Mg6AlSn (Amm2) by r²SCAN → E_f -0.01 eV/atom
Na₅TcO₄F₂ (Amm2, no. 38) by r²SCAN → E_f -2.11 eV/atom
V5Rh6Ga (Immm) by r²SCAN → E_f -0.50 eV/atom
NH₄SmHP₃O₁₀ (P1̄, no. 2) by r2SCAN+rVV10 → E_f -2.10 eV/atom
LiSr₂InGe₂ (Pnma, no. 62) by r²SCAN → E_f -0.65 eV/atom
Ti₈Cu₃Zn (P4/mmm, no. 123) by r²SCAN → E_f -0.13 eV/atom
Sc₃Nb₂WC₆ (C2/m, no. 12) by r²SCAN → E_f -0.67 eV/atom
NbNi₁₄In (P4/mmm, no. 123) by r²SCAN → E_f -0.04 eV/atom
Pt₅TlSi (P4/mmm, no. 123) by r²SCAN → E_f -0.38 eV/atom
YAuP₂ (P4/nmm, no. 129) by r²SCAN → E_f -0.77 eV/atom
Rb4LuSbCl12 (P4/mmm) by r2SCAN+rVV10 → E_f -2.00 eV/atom
YRh2Pt (R-3m) by r²SCAN → E_f -0.77 eV/atom
NaVO₂(IO₃)₂·H₂O (P2₁, no. 4) by r2SCAN+rVV10 → E_f -1.21 eV/atom
Sc₄NiPt₂ (R3̄m, no. 166) by r²SCAN → E_f -0.96 eV/atom
Y₂SnSi (Amm2, no. 38) by r²SCAN → E_f -0.82 eV/atom
Mg₈PdPt₂ (Immm, no. 71) by r²SCAN → E_f -0.56 eV/atom
RbKCl₂ (R3̄m, no. 166) by r2SCAN+rVV10 → E_f -2.28 eV/atom
Sr₂MnGaTe₅ (Cmc2₁, no. 36) by r2SCAN+rVV10 → E_f -1.08 eV/atom
CsInF₄·2H₂O (C2/c, no. 15) by r²SCAN → E_f -2.01 eV/atom
Ba₆Sr₃Pd (R3̄m, no. 166) by r²SCAN → E_f -0.17 eV/atom
La₃RhPt₂Sn₃ (P6̄2m, no. 189) by r²SCAN → E_f -1.13 eV/atom
La2Rh4SnSb3 (P-4m2) by r²SCAN → E_f -0.93 eV/atom
USe2Br (Cmcm) by r2SCAN+rVV10 → E_f -1.28 eV/atom
RbNaPuBr₆ (P3̄1c, no. 163) by r2SCAN+rVV10 → E_f -1.73 eV/atom